Computed values

- monoclinic HfO2 in P2_1/c, no. 14, N on the O site, charge 0, spin 1/2, on the O site with 3 Hf at a mean 2.08 Å, about C1 symmetry, nucleus: O with 3 Hf at 2.03 to 2.15 Å, 2.78 Å from the atom with the most spin: HSE06 (remark: this charge is never the stable one) N_p↑ − N_p↓ in the atom's PAW sphere 0.027 electrons